Simulation summary

Within WC, substitutional cobalt on the silver site (CoAg) in LaAgCdP<sub>2</sub> [P3m1] (1/9 substitution) (remark: doubtful: it includes the strain energy of another functional's geometry) is found to have a substitution energy of 0.75 eV. Y<sub>4</sub>MnRe<sub>5</sub>Ni<sub>2</sub>Si<sub>8</sub> [I-42m] was studied in HSE (remark: doubtful: the cell isn't fully relaxed), where its computed bandgap energy equals 0.00 eV. Within SCAN+rVV10, Cd4SSe3 [Amm2] is found to have a heat of formation of -0.69 eV per atom. Within HSE03, Hf<sub>3</sub>C<sub>2</sub> [C2/m] is found to have an average DOS within approximately ±0.4 eV of the Fermi level of 0.397 states/eV per atom. Hg<sub>3</sub>In<sub>2</sub>GaTe<sub>3</sub>I<sub>3</sub> [P31m] was studied in r2SCAN+D3(BJ), where its incompressibility equals 20 GPa. Within GGA-PBEsol, a slab cut parallel to the (110) plane of NbMnCoGa (about 10 Å thick, with iron in place of the outermost cobalt) is found to have a computed bandgap energy of 0.00 eV. Within HSE, Zr<sub>2</sub>TiMoC<sub>4</sub> [R3m] is found to have an average DOS within approximately ±0.4 eV of the Fermi level of 0.191 states/eV per atom. K<sub>2</sub>CdGeSe<sub>4</sub> [I-42m] was studied in GGA-PBEsol, where its incompressibility equals 24 GPa. Within HSE, Ni<sub>2</sub>PdSi<sub>4</sub> [Cm] is found to have a computed bandgap energy of 0.00 eV. A neutral vacant yttrium site (VY) (next to 4 Ge and 8 Zn) in Y<sub>2</sub>Zn<sub>3</sub>Ge [Fmmm] (36-atom supercell) was studied in r²SCAN, where its average outward displacement of the defect's nearest neighbors equals -0.018 Å and its maximum change in position of a host atom equals 0.094 Å. Within GGA-PBEsol, substitutional gallium on the silicon site (GaSi) in ordered LaNiGe<sub>0.5</sub>Si<sub>0.5</sub> [P4mm] (1/4 substitution) is found to have an average DOS within approximately ±0.4 eV of the Fermi level of 0.830 states/eV per atom. FeAl<sub>5</sub> [I4/mcm] was studied in r²SCAN, where its unit cell dimension a equals 6.236 Å and its c-axis length equals 9.526 Å. Within r2SCAN+SOC, the (111) surface of Hf6Al2N [Fm-3m] (10.0 Å film) is found to have a computed bandgap energy of 0.00 eV. Substitutional gold on the zinc site (AuZn) (site 3 of 5) in ordered BeZnS<sub>1.6</sub>Te<sub>0.4</sub> [Cm] (1/10 substitution) was studied in r²SCAN (remark: doubtful), where its total spin moment m<sub>s</sub> of the cell equals 0.333 μ_B and its maximum spin magnetic moment on a single atom equals 0.051 μ_B. A neutral Pt vacancy (site 2 of 4) in Ti2Pt9Zn [P4/mmm] (24-atom cell, from the pure elements) was studied in AM05 (remark: doubtful: it includes the strain energy of another functional's geometry), where its defect formation enthalpy ΔH<sub>f</sub> equals 2.41 eV. Substitutional copper on the silver site (CuAg) in ZrNi<sub>4</sub>Ag [F-43m] (1/4 substitution) was studied in r²SCAN, where its average DOS within approximately ±0.4 eV of the Fermi level equals 0.686 states/eV per atom. Substitutional nitrogen on the carbon site (NC) in Al<sub>2</sub>CO [P-4m2] (1/8 substitution) was studied in r2SCAN+D3(BJ)-ATM (remark: doubtful), where its total spin moment m<sub>s</sub> of the cell equals 0.333 μ_B and its maximum spin magnetic moment on a single atom equals 0.004 μ_B. Within LDA+U, substitutional selenium on the boron site (SeB) in w-BN [P6<sub>3</sub>mc] (1/24 substitution) (remark: doubtful: the moment doesn't fit the electron count, so bands are partly filled on this k-mesh) is found to have a total spin moment m<sub>s</sub> of the cell of 0.852 μ_B and a maximum spin magnetic moment on a single atom of 0.267 μ_B. Within GGA-PBEsol, a (001) film of La3Ag2Al4 (about 8 Å thick (on the ordered crystal's own axes), with In for the outermost Al) is found to have a work function of 3.51 eV. A neutral vacant ruthenium site (VRu) in RuCo<sub>2</sub>Al<sub>3</sub> [P4/mmm] (24-atom supercell) was studied in MGGAC, where its average DOS within approximately ±0.4 eV of the Fermi level equals 0.329 states/eV per atom. Within r²SCAN, Ti<sub>4</sub>CuAg<sub>5</sub> [Amm2] is found to have a magnetization M of 0.41 μ_B/atom. Within HSE, a neutral Mo-on-W antisite (site 3 of 3) in NbW6Mo [P4/mmm] (32-atom cell) is found to have an average DOS within approximately ±0.4 eV of the Fermi level of 0.321 states/eV per atom. Substitutional zirconium on the niobium site (ZrNb) in Nb<sub>2</sub>Ge [I4/mcm] (1/16 substitution) was studied in GGA-PBEsol, where its substitution energy equals -0.54 eV. Within r²SCAN, the (100) surface of MoNi5 [Cmmm] (7.1 Å film) is found to have an average DOS within approximately ±0.2 eV of the Fermi level of 1.067 states/eV per atom.